Calculated properties

RPBE//r2SCAN+rVV10 run on clean GaAs(001) beta2(2x4), reaction GaCl3(g) → GaCl2* + Cl* (dissociative adsorption) at the two atoms of one dimer (bare As and bare As), topmost dimer, cell area 2.55 nm² (remark: r2SCAN+rVV10 missed its lab check on barriers) finished: barrier height referenced to the adsorbed state = 2.04 eV, transition-state energy relative to the separated reactants = 1.36 eV, reverse barrier = 1.12 eV